Simulation summary

Crystal & Symmetry & Case & Method & Remark & Result & experiment \\
\hline
2H-YCuO$_{2}$ & P6$_{3}$/mmc, hexagonal & 300 K & r²SCAN & - & lattice heat conductivity 23 W m-1 K-1; lattice thermal conductivity κ$_{l}$ in the absence of isotopic disorder 23 W m-1 K-1; lattice thermal conductivity of a polycrystal with 100 nm grains 9.6 W m-1 K-1; phonon thermal diffusivity 10 mm²/s; constant-volume volumetric heat capacity ρc_v 2.20 MJ/(m³ K); heat-capacity-weighted mean anharmonic linewidth relative to frequency (%) 1.7 & - \\
spinel magnesium manganese(III) oxide & I4$_{1}$/amd, tetragonal & 300 K & r2SCAN+U & - & lattice heat conductivity 21 W m-1 K-1; lattice thermal conductivity κ$_{l}$ in the absence of isotopic disorder 21 W m-1 K-1; lattice thermal conductivity of a polycrystal with 100 nm grains 11 W m-1 K-1; phonon thermal diffusivity 7.3 mm²/s; constant-volume volumetric heat capacity ρc_v 2.83 MJ/(m³ K); heat-capacity-weighted mean anharmonic linewidth relative to frequency (%) 1.0 & - \\
defect chalcopyrite CdAl$_{2}$Te$_{4}$ & I-4, tetragonal & 600 K & r2SCAN+rVV10 & - & lattice heat conductivity 1.7 W m-1 K-1; lattice thermal conductivity κ$_{l}$ in the absence of isotopic disorder 1.7 W m-1 K-1; lattice thermal conductivity of a polycrystal with 100 nm grains 1.2 W m-1 K-1; phonon thermal diffusivity 1.4 mm²/s; constant-volume volumetric heat capacity ρc_v 1.26 MJ/(m³ K); heat-capacity-weighted mean anharmonic linewidth relative to frequency (%) 2.2 & - \\
TaRh$_{2}$ & Pnma, orthorhombic & 300 K & r²SCAN & metallic, and in good metals electrons carry most of the heat; the lattice part leaves out scattering by electrons, so may be too high & lattice heat conductivity 3.9 W m-1 K-1; lattice thermal conductivity κ$_{l}$ in the absence of isotopic disorder 3.9 W m-1 K-1; lattice thermal conductivity of a polycrystal with 100 nm grains 3.2 W m-1 K-1; phonon thermal diffusivity 1.5 mm²/s; constant-volume volumetric heat capacity ρc_v 2.62 MJ/(m³ K); heat-capacity-weighted mean anharmonic linewidth relative to frequency (%) 1.3 & - \\
SrSnOTe & Pnma, orthorhombic & 600 K & r2SCAN+rVV10 & - & lattice thermal conductivity along the a axis 0.52 W m-1 K-1; κ$_{L}$ along b 0.90 W m-1 K-1; lattice thermal conductivity along the c axis 0.63 W m-1 K-1 & - \\
CaZr(AsO4)2 & I-4m2 & at 600 K & r²SCAN & - & lattice heat conductivity 4.4 W m-1 K-1; lattice thermal conductivity κ$_{l}$ in the absence of isotopic disorder 4.5 W m-1 K-1; lattice thermal conductivity of a polycrystal with 100 nm grains 3.7 W m-1 K-1; phonon thermal diffusivity 1.5 mm²/s; constant-volume volumetric heat capacity ρc_v 3.03 MJ/(m³ K); heat-capacity-weighted mean anharmonic linewidth relative to frequency (%) 3.6 & - \\
L12 Fe$_{3}$Ga & - & 600 K & r²SCAN & metallic, and in good metals electrons carry most of the heat; by PBEsol, their part is 33 W/(m K) at 300 K; the lattice part leaves out scattering by electrons, so may be too high & lattice heat conductivity 9.5 W m-1 K-1; lattice thermal conductivity κ$_{l}$ in the absence of isotopic disorder 9.6 W m-1 K-1; lattice thermal conductivity of a polycrystal with 100 nm grains 8.7 W m-1 K-1; phonon thermal diffusivity 2.8 mm²/s; constant-volume volumetric heat capacity ρc_v 3.36 MJ/(m³ K); heat-capacity-weighted mean anharmonic linewidth relative to frequency (%) 1.9 & - \\
MgMnTeO$_{6}$ & P312, trigonal & 300 K & r2SCAN+U & - & lattice thermal conductivity along the a axis 17 W m-1 K-1; κ$_{L}$ along b 17 W m-1 K-1; lattice thermal conductivity along the c axis 6.8 W m-1 K-1 & - \\
Ca$_{2}$NCl (calcium nitride chloride) & R-3m, rhombohedral & 600 K & r²SCAN & - & lattice heat conductivity 3.4 W m-1 K-1; lattice thermal conductivity κ$_{l}$ in the absence of isotopic disorder 3.5 W m-1 K-1; lattice thermal conductivity of a polycrystal with 100 nm grains 3.0 W m-1 K-1; phonon thermal diffusivity 1.6 mm²/s; constant-volume volumetric heat capacity ρc_v 2.12 MJ/(m³ K); heat-capacity-weighted mean anharmonic linewidth relative to frequency (%) 4.7 & - \\
YAsP$_{4}$ & P2$_{1}$/m, monoclinic & 300 K & r²SCAN & - & lattice thermal conductivity along the a axis 6.6 W m-1 K-1; κ$_{L}$ along b 9.0 W m-1 K-1; lattice thermal conductivity along the c axis 9.1 W m-1 K-1 & - \\
BaGa$_{2}$SiSe$_{6}$ & P1, triclinic & 600 K & r2SCAN+rVV10 & - & lattice heat conductivity 0.51 W m-1 K-1; lattice thermal conductivity κ$_{l}$ in the absence of isotopic disorder 0.52 W m-1 K-1; lattice thermal conductivity of a polycrystal with 100 nm grains 0.47 W m-1 K-1; phonon thermal diffusivity 0.33 mm²/s; constant-volume volumetric heat capacity ρc_v 1.55 MJ/(m³ K); heat-capacity-weighted mean anharmonic linewidth relative to frequency (%) 4.8 & - \\
KLiZnO$_{2}$ & C2/m, monoclinic & 300 K & r²SCAN & - & lattice thermal conductivity along the a axis 3.3 W m-1 K-1; κ$_{L}$ along b 6.2 W m-1 K-1; lattice thermal conductivity along the c axis 2.9 W m-1 K-1 & - \\
CaSi$_{2}$B$_{2}$O$_{8}$ & P-1, triclinic & 300 K & r²SCAN & - & lattice heat conductivity 4.1 W m-1 K-1; lattice thermal conductivity κ$_{l}$ in the absence of isotopic disorder 4.2 W m-1 K-1; lattice thermal conductivity of a polycrystal with 100 nm grains 3.5 W m-1 K-1; phonon thermal diffusivity 1.5 mm²/s; constant-volume volumetric heat capacity ρc_v 2.81 MJ/(m³ K); heat-capacity-weighted mean anharmonic linewidth relative to frequency (%) 2.8 & - \\
KBa4Sb3O & I4/mcm & at 300 K & r2SCAN+rVV10 & - & lattice heat conductivity 1.4 W m-1 K-1; lattice thermal conductivity κ$_{l}$ in the absence of isotopic disorder 1.4 W m-1 K-1; lattice thermal conductivity of a polycrystal with 100 nm grains 1.0 W m-1 K-1; phonon thermal diffusivity 1.2 mm²/s; constant-volume volumetric heat capacity ρc_v 1.12 MJ/(m³ K); heat-capacity-weighted mean anharmonic linewidth relative to frequency (%) 1.6 & - \\
Ba$_{2}$Cu(BO$_{3}$)$_{2}$ & C2/m, monoclinic & 600 K & r²SCAN & - & lattice thermal conductivity along the a axis 1.0 W m-1 K-1; κ$_{L}$ along b 2.5 W m-1 K-1; lattice thermal conductivity along the c axis 1.4 W m-1 K-1 & - \\
Co$_{4}$MnSe$_{8}$ & F-43m, cubic & 600 K & r²SCAN & metallic, and in good metals electrons carry most of the heat; the lattice part leaves out scattering by electrons, so may be too high & lattice heat conductivity 4.0 W m-1 K-1; lattice thermal conductivity κ$_{l}$ in the absence of isotopic disorder 4.1 W m-1 K-1; lattice thermal conductivity of a polycrystal with 100 nm grains 2.6 W m-1 K-1; phonon thermal diffusivity 1.9 mm²/s; constant-volume volumetric heat capacity ρc_v 2.10 MJ/(m³ K); heat-capacity-weighted mean anharmonic linewidth relative to frequency (%) 1.9 & - \\
Li$_{8}$CoO$_{6}$ & P6$_{3}$cm, hexagonal & 300 K & r2SCAN+U & - & lattice thermal conductivity along the a axis 7.1 W m-1 K-1; κ$_{L}$ along b 7.1 W m-1 K-1; lattice thermal conductivity along the c axis 6.6 W m-1 K-1 & - \\
Ca$_{2}$CuRuO$_{6}$ & P2$_{1}$/c, monoclinic & 300 K & r²SCAN & - & lattice thermal conductivity along the a axis 4.4 W m-1 K-1; κ$_{L}$ along b 4.3 W m-1 K-1; lattice thermal conductivity along the c axis 4.7 W m-1 K-1 & - \\
ZnGa4As4S & R3m & at 300 K & r²SCAN & - & lattice thermal conductivity along the a axis 22 W m-1 K-1; κ$_{L}$ along b 22 W m-1 K-1; lattice thermal conductivity along the c axis 17 W m-1 K-1 & - \\
β-digallium triselenide & Cc, monoclinic & 300 K & r²SCAN & - & lattice thermal conductivity along the a axis 5.6 W m-1 K-1; κ$_{L}$ along b 4.4 W m-1 K-1; lattice thermal conductivity along the c axis 6.2 W m-1 K-1 & Ga2Se3 (phase not stated): thermal conductivity 0.005 W/(cm K) (298 K, lattice part); Ga2Se3 (α, F-43m): thermal conductivity 0.51 W/(m K) (300 K) \\
orthorhombic S3SrTe & #33 & T/K = 300 & r2SCAN+rVV10 & - & lattice heat conductivity 0.62 W m-1 K-1; lattice thermal conductivity κ$_{l}$ in the absence of isotopic disorder 0.62 W m-1 K-1; lattice thermal conductivity of a polycrystal with 100 nm grains 0.56 W m-1 K-1; phonon thermal diffusivity 0.43 mm²/s; constant-volume volumetric heat capacity ρc_v 1.45 MJ/(m³ K); heat-capacity-weighted mean anharmonic linewidth relative to frequency (%) 5.2 & - \\
TlCr$_{3}$S$_{5}$ & C2/m, monoclinic & 600 K & r²SCAN & - & lattice heat conductivity 1.5 W m-1 K-1; lattice thermal conductivity κ$_{l}$ in the absence of isotopic disorder 1.5 W m-1 K-1; lattice thermal conductivity of a polycrystal with 100 nm grains 1.5 W m-1 K-1; phonon thermal diffusivity 0.73 mm²/s; constant-volume volumetric heat capacity ρc_v 2.10 MJ/(m³ K); heat-capacity-weighted mean anharmonic linewidth relative to frequency (%) 6.0 & - \\
GaTe (gallium(II) telluride) & R3m, rhombohedral & 600 K & r2SCAN+rVV10 & - & lattice heat conductivity 5.3 W m-1 K-1; lattice thermal conductivity κ$_{l}$ in the absence of isotopic disorder 5.4 W m-1 K-1; lattice thermal conductivity of a polycrystal with 100 nm grains 3.3 W m-1 K-1; phonon thermal diffusivity 3.9 mm²/s; constant-volume volumetric heat capacity ρc_v 1.35 MJ/(m³ K); heat-capacity-weighted mean anharmonic linewidth relative to frequency (%) 1.7 & - \\
MgSb2F12 & C2 & at 300 K & r2SCAN+rVV10 & - & lattice heat conductivity 1.8 W m-1 K-1; lattice thermal conductivity κ$_{l}$ in the absence of isotopic disorder 1.8 W m-1 K-1; lattice thermal conductivity of a polycrystal with 100 nm grains 1.5 W m-1 K-1; phonon thermal diffusivity 0.67 mm²/s; constant-volume volumetric heat capacity ρc_v 2.63 MJ/(m³ K); heat-capacity-weighted mean anharmonic linewidth relative to frequency (%) 2.8 & - \\